Formula, System, Theory, Remark, Result
amorphous phase of InGaZnO4 (3 K/ps quench), "O atom (bonded to 1 In, 1 Ga and 1 Zn; 2.17 Å from the defect) at interstitial H (charge -1; as a hydroxyl; nearest metals Zn at 2.5 Å, Zn at 2.6 Å, Ga at 2.7 Å, Zn at 2.8 Å and Ga at 3.2 Å)", r²SCAN, "not checked against measurements; a learned potential made the glass; metals trap two of the electrons, and in HSE06 such forms are almost never as stable as charge +1; includes a lasting rearrangement of the glass; without the cell's charged background, about 0.2 eV higher per unit of positive charge; with the core hole its sign may differ", initial-state ΔBE(O 1s) vs. the O mean in the defect-free film 0.15 eV; initial-state O 1s core-level binding energy shift relative to the same atom in the defect-free structure 0.20 eV
amorphous In-Ga-Zn oxide (In:Ga:Zn = 1:3:2), "O atom (bonded to 1 In and 2 Ga; 3.67 Å from the defect) at interstitial H (charge -1; as a hydroxyl; nearest metals Zn at 2.2 Å, Ga at 2.5 Å, Ga at 2.7 Å, In at 2.8 Å and Ga at 3.0 Å)", r²SCAN, "not checked against measurements; a learned potential made the glass; it may ionize in a larger cell; metals trap two of the electrons, and in HSE06 such forms are almost never as stable as charge +1; includes a lasting rearrangement of the glass; without the cell's charged background, about 0.2 eV higher per unit of positive charge; with the core hole its sign may differ", initial-state ΔBE(O 1s) vs. the O mean in the defect-free film -0.26 eV; initial-state O 1s core-level binding energy shift relative to the same atom in the defect-free structure -0.50 eV
a-InGaZnO (In:Ga:Zn = 3:1:2), "O atom (bonded to 1 In and 2 Ga; 3.87 Å from the defect) at interstitial H (charge +1; as a hydroxyl; nearest metals Zn at 2.2 Å, Ga at 2.5 Å, Ga at 2.8 Å, Zn at 2.8 Å and In at 3.0 Å)", r²SCAN, "not checked against measurements; a learned potential made the glass; without the cell's charged background, about 0.2 eV higher per unit of positive charge; with the core hole its sign may differ", initial-state ΔBE(O 1s) vs. the O mean in the defect-free film 0.26 eV; initial-state O 1s core-level binding energy shift relative to the same atom in the defect-free structure -0.05 eV
a-InGaZnO (In:Ga:Zn = 4:2:3), "O atom (bonded to 2 In and 2 Zn; 3.70 Å from the defect) at an O vacancy holding one H (charge +1; as H on metal; the missing O was bonded to 3 In and 1 Zn; nearest metals In at 1.9 Å, Zn at 2.0 Å, In at 2.5 Å, In at 3.1 Å and Zn at 3.5 Å)", r²SCAN, "not checked against measurements; a learned potential made the glass; without the cell's charged background, about 0.2 eV higher per unit of positive charge; with the core hole its sign may differ", initial-state ΔBE(O 1s) vs. the O mean in the defect-free film 0.20 eV; initial-state O 1s core-level binding energy shift relative to the same atom in the defect-free structure 0.06 eV
amorphous In-Ga-Zn oxide (In:Ga:Zn = 2:1:1), interstitial H (charge +1), r²SCAN, "not checked against measurements; a learned potential made the glass; without the cell's charged background, about 0.2 eV higher per unit of positive charge; with the core hole its sign may differ; some sites aren't minima in HSE06; some sites include a lasting rearrangement of the glass", "O 1s core-level shift ΔEB in the initial-state approximation, averaged over O within 4 Å of the defect excluding hydroxyl groups and referenced to those atoms without the defect (mean value for 27 sites) 0.09 eV; O 1s core-level shift ΔEB in the initial-state approximation, averaged over O within 4 Å of the defect excluding hydroxyl groups and referenced to those atoms without the defect (lowest value among 27 sites) -0.15 eV; initial-state chemical shift of the O 1s binding energy (average for O up to 4 Å from the defect, OH groups excluded, relative to their own defect-free values, upper end of the range over 27 sites) 0.19 eV"
a-InGaZnO (In:Ga:Zn = 1:1:4), "O atom (bonded to 1 Ga and 3 Zn; 2.81 Å from the defect) at interstitial H (charge -1; as a hydroxyl; nearest metals Ga at 2.4 Å, Zn at 2.5 Å, Zn at 2.6 Å, Ga at 2.8 Å and Ga at 3.0 Å)", r²SCAN, "not checked against measurements; a learned potential made the glass; it may ionize in a larger cell; metals trap two of the electrons, and in HSE06 such forms are almost never as stable as charge +1; without the cell's charged background, about 0.2 eV higher per unit of positive charge; with the core hole its sign may differ", initial-state ΔBE(O 1s) vs. the O mean in the defect-free film 0.05 eV; initial-state O 1s core-level binding energy shift relative to the same atom in the defect-free structure -0.15 eV
amorphous In-Ga-Zn oxide (In:Ga:Zn = 1:3:6), "O atom (bonded to 1 Ga and 3 Zn; 3.07 Å from the defect) at an O vacancy (charge +2; the missing O was bonded to 4 Zn; nearest metals Zn at 2.2 Å, Zn at 2.3 Å, Zn at 2.5 Å, Zn at 2.6 Å and Zn at 2.7 Å)", r²SCAN, "not checked against measurements; a learned potential made the glass; without the cell's charged background, about 0.2 eV higher per unit of positive charge; with the core hole its sign may differ", initial-state ΔBE(O 1s) vs. the O mean in the defect-free film 0.39 eV; initial-state O 1s core-level binding energy shift relative to the same atom in the defect-free structure 0.19 eV